orthorhombic Bi₂GeO₅ (100)/TiO₂ (112) [I4₁/amd] heterojunction; r²SCAN+rVV10 with HSE06 band edges; barrier height for holes going from Bi₂GeO₅ to TiO₂: -0.168 eV; barrier height for electrons going from TiO₂ to Bi₂GeO₅: -0.228 eV
trigonal SrSb₂O₆ (101̄1)/anosovite-type Ta₃N₅ (001) heterojunction, lattice match 2; r²SCAN+rVV10 with HSE06 band edges; barrier height for holes going from SrSb₂O₆ to Ta₃N₅: -2.76 eV; barrier height for electrons going from Ta₃N₅ to SrSb₂O₆: -0.137 eV
orthorhombic MoO₃ (100)/hexagonal WS₂ (0001) heterojunction; r²SCAN+rVV10 with HSE06 band edges; barrier height for holes going from MoO₃ to WS₂: -2.36 eV; barrier height for electrons going from WS₂ to MoO₃: -0.664 eV
tetragonal YPO₄ (110)/cubic PbS (100) heterojunction; r²SCAN+rVV10 with HSE06 band edges; barrier height for holes going from YPO₄ to PbS: -4.23 eV; barrier height for electrons going from PbS to YPO₄: 3.19 eV
trigonal SiO₂ (101̄0)/orthorhombic MgSiN₂ (010) heterojunction; r²SCAN+rVV10 with HSE06 band edges; barrier height for holes going from SiO₂ to MgSiN₂: -2.45 eV
cubic SrO (100)/pyrochlore Gd₂Ti₂O₇ (100) heterojunction; r²SCAN+rVV10 with HSE06 band edges (remark: 4f levels left out); barrier height for holes going from SrO to Gd₂Ti₂O₇: 0.569 eV; barrier height for electrons going from Gd₂Ti₂O₇ to SrO: 0.853 eV
cubic SrF₂ (110)/tetragonal InGaAs₂ (100) [zincblende (110)] heterojunction; r²SCAN+rVV10 with HSE06 band edges; barrier height for holes going from SrF₂ to InGaAs₂: -5.61 eV; barrier height for electrons going from InGaAs₂ to SrF₂: 2.91 eV
γ-Li₃PO₄ (100)/orthorhombic ZnSiN₂ (100) heterojunction; r²SCAN+rVV10 with HSE06 band edges; barrier height for holes going from Li₃PO₄ to ZnSiN₂: -3.08 eV; barrier height for electrons going from ZnSiN₂ to Li₃PO₄: 0.00198 eV
F-43m ZnS(110) on P42/mnm TiO2(100); r²SCAN+rVV10 with HSE06 band edges; barrier height for holes going from ZnS to TiO₂: 1.81 eV; barrier height for electrons going from TiO₂ to ZnS: 1.84 eV
cubic MgS (100)/cubic NaF (100) heterojunction; r²SCAN+rVV10 with HSE06 band edges; barrier height for holes going from MgS to NaF: 3.96 eV; barrier height for electrons going from NaF to MgS: -1.04 eV
SiO₂ (001) [P4₁2₁2]/Nowotny–Juza LiZnN (110) heterojunction, lattice match 3; r²SCAN+rVV10 with HSE06 band edges; barrier height for holes going from SiO₂ to LiZnN: -3.21 eV; barrier height for electrons going from LiZnN to SiO₂: 2.45 eV
Fm-3m SrO(100) on I-42d CuGaS2(110); r²SCAN+rVV10 with HSE06 band edges; barrier height for holes going from SrO to CuGaS₂: -1.88 eV; barrier height for electrons going from CuGaS₂ to SrO: 0.714 eV
cubic SrF₂ (110)/orthorhombic CsPbBr₃ (010) heterojunction; r²SCAN+rVV10 with HSE06 band edges; barrier height for holes going from SrF₂ to CsPbBr₃: -4.38 eV; barrier height for electrons going from CsPbBr₃ to SrF₂: 3.02 eV
B1 LiF (100)/cubic SrZrO₃ (100) heterojunction, lattice match 3; r²SCAN+rVV10 with HSE06 band edges; barrier height for holes going from LiF to SrZrO₃: -3.40 eV; barrier height for electrons going from SrZrO₃ to LiF: 3.60 eV
B1 LiF (100)/cubic MnSe (100) heterojunction; r²SCAN+rVV10 with HSE06 band edges; barrier height for holes going from LiF to MnSe: -5.87 eV; barrier height for electrons going from MnSe to LiF: 3.78 eV
Fm-3m SrF2(111) on I-42d SiO2(001); r²SCAN+rVV10 with HSE06 band edges; barrier height for holes going from SrF₂ to SiO₂: -0.228 eV; barrier height for electrons going from SiO₂ to SrF₂: 1.02 eV
orthorhombic GdAlO₃ (100)/orthorhombic Si₂N₂O (110) heterojunction; r²SCAN+rVV10 with HSE06 band edges (remark: 4f levels left out); barrier height for holes going from GdAlO₃ to Si₂N₂O: -1.04 eV; barrier height for electrons going from Si₂N₂O to GdAlO₃: -0.858 eV
P63mc ZnO(11-20) on Pbam Bi2Al4O9(010); r²SCAN+rVV10 with HSE06 band edges; barrier height for holes going from ZnO to Bi₂Al₄O₉: -0.0246 eV; barrier height for electrons going from Bi₂Al₄O₉ to ZnO: -1.36 eV
monoclinic Al₂O₃ (100)/grossite CaAl₄O₇ (100) heterojunction; r²SCAN+rVV10 with HSE06 band edges; barrier height for holes going from Al₂O₃ to CaAl₄O₇: 0.0485 eV; barrier height for electrons going from CaAl₄O₇ to Al₂O₃: 0.807 eV
cubic NaBr (100)/3R-CuCrO₂ (11̄02) heterojunction; r²SCAN+rVV10 with HSE06 band edges; barrier height for holes going from NaBr to CuCrO₂: -1.62 eV; barrier height for electrons going from CuCrO₂ to NaBr: 0.461 eV
α-CaF₂ (111)/A-Nd₂O₃ (0001) heterojunction; r²SCAN+rVV10 with HSE06 band edges (remark: 4f levels left out); barrier height for holes going from CaF₂ to Nd₂O₃: -2.56 eV; barrier height for electrons going from Nd₂O₃ to CaF₂: 1.66 eV
Fm-3m SrF2(111) on I4/mcm KInTe2(110); r²SCAN+rVV10 with HSE06 band edges; barrier height for holes going from SrF₂ to KInTe₂: -5.53 eV; barrier height for electrons going from KInTe₂ to SrF₂: 1.93 eV
cubic CeO₂ (110)/tetragonal CuAlSe₂ (110) heterojunction; r²SCAN+rVV10 with HSE06 band edges; barrier height for holes going from CeO₂ to CuAlSe₂: -2.05 eV; barrier height for electrons going from CuAlSe₂ to CeO₂: -0.877 eV
monoclinic As₂S₃ (010)/orthorhombic Zn₂SnO₄ (010) [spinel (110)] heterojunction; r²SCAN+rVV10 with HSE06 band edges; barrier height for holes going from As₂S₃ to Zn₂SnO₄: 0.933 eV; barrier height for electrons going from Zn₂SnO₄ to As₂S₃: 0.822 eV
cubic SrF₂ (110)/cubic Ge (110) heterojunction, lattice match 2; r²SCAN+rVV10 with HSE06 band edges; barrier height for holes going from SrF₂ to Ge: -6.90 eV; barrier height for electrons going from Ge to SrF₂: 1.50 eV
cubic SrF₂ (111)/t-ZrO₂ (101) heterojunction; r²SCAN+rVV10 with HSE06 band edges; barrier height for holes going from SrF₂ to ZrO₂: -2.36 eV; barrier height for electrons going from ZrO₂ to SrF₂: 1.02 eV
P42/nmc ZrO2(101) on P63/mmc BN(0001); r²SCAN+rVV10 with HSE06 band edges; barrier height for holes going from ZrO₂ to BN: -1.78 eV; barrier height for electrons going from BN to ZrO₂: -1.61 eV
hexagonal BN (0001)/rhombohedral RbLaO₂ (0001) heterojunction; r²SCAN+rVV10 with HSE06 band edges; barrier height for holes going from BN to RbLaO₂: -4.03 eV; barrier height for electrons going from RbLaO₂ to BN: -3.26 eV
t-ZrO₂ (001)/rhombohedral SbI₃ (101̄1) heterojunction, lattice match 2; r²SCAN+rVV10 with HSE06 band edges; barrier height for holes going from ZrO₂ to SbI₃: -2.32 eV; barrier height for electrons going from SbI₃ to ZrO₂: 1.18 eV
cubic AgBr (100)/orthorhombic BaZnOS (010) heterojunction; r²SCAN+rVV10 with HSE06 band edges; barrier height for holes going from AgBr to BaZnOS: -0.0187 eV; barrier height for electrons going from BaZnOS to AgBr: -1.45 eV
orthorhombic InI (001)/zircon-type YVO₄ (100) heterojunction; r²SCAN+rVV10 with HSE06 band edges; barrier height for holes going from InI to YVO₄: 3.83 eV; barrier height for electrons going from YVO₄ to InI: 0.790 eV
cubic BaF₂ (111)/tetragonal SnO (001) heterojunction; r²SCAN+rVV10 with HSE06 band edges; barrier height for holes going from BaF₂ to SnO: -4.46 eV; barrier height for electrons going from SnO to BaF₂: 4.14 eV